DFT results

amorphous HfO2 on amorphous SiO2, Hf atom (bonded to 6 O at 1.98 to 2.13 Å; 3.5 Å from the defect's centre; 3.4 Å into the amorphous HfO2 from the interface) at interstitial H (charge +1; 5.8 Å into the amorphous HfO2 from the interface) in a stack by PBEsol ΔSCF on HSE06 geometries (remark: atoms' shifts narrowly missed their lab check; one small model of the interface; the frozen core made Hf's shifts 21% too large in test molecules) → Hf 4f chemical shift from the average binding energy in the bulk-like region of the amorphous HfO2 in the absence of the defect 0.00 eV, initial-state contribution to the Hf 4f core-level shift relative to the mean line position inside defect-free amorphous HfO2 -0.08 eV, final-state relaxation component of the hafnium 4f photoemission shift from the average line inside the amorphous HfO2 before the defect is introduced 0.08 eV
monoclinic HfO2(010) sandwiched between Mo(110) electrodes with 5.6 additional O atoms/nm², Hf atom (bonded to 6 O at 2.02 to 2.21 Å and 1 H at 2.15 Å; bonded to the added H; 3.2 Å into the monoclinic HfO2(010) from the electrode's outer plane) at H on O's site (1.8 Å into the monoclinic HfO2(010) from the electrode's outer plane) in a stack by r2SCAN ΔSCF (remark: atoms' shifts narrowly missed their lab check; one small model of the interface; a final state screened by an electron from the metal, up to 1 eV under the poorly screened one; the shift's zero is unsure by a few tenths of an eV; the frozen core made Hf's shifts 21% too large in test molecules) → Hf 4f BE shift (zero at the mean line of defect-free monoclinic HfO2(010), 3–5.5 Å from the metal) -0.35 eV
m-hafnium oxide, C–Nb complex (C_O–Nb_Hf), charge -1, on the O site with 4 Hf at 2.14 to 2.25 Å, atom: Hf with 6 O at 2.05 to 2.27 Å and 1 C at 2.20 Å, 2.2 Å from the defect by r2SCAN ΔSCF (remark: such values missed their lab check, which had only other elements; the frozen core may make Hf's shifts 10 to 20% too large) → Hf 4f binding energy shift with respect to the pristine bulk -0.86 eV, Hf 4f initial-state CLS vs. defect-free bulk -0.59 eV, final-state contribution to the Hf 4f core-level shift relative to the perfect crystal -0.27 eV
a-Hf0.5Zr0.5O2/a-SiO2 stack, Hf atom (bonded to 1 H at 1.80 Å and 5 O at 2.04 to 2.27 Å; bonded to the added H; 1.0 Å into the amorphous Hf0.5Zr0.5O2 from the interface) at interstitial H (charge -1; 0.5 Å into the amorphous SiO2 from the interface) in a stack by HSE06 ΔSCF (remark: atoms' shifts narrowly missed their lab check; one small model of the interface; includes a wider rearrangement of the stack; the frozen core made Hf's shifts 21% too large in test molecules) → Hf 4f chemical shift from the average binding energy in the bulk-like region of the amorphous Hf0.5Zr0.5O2 in the absence of the defect -0.29 eV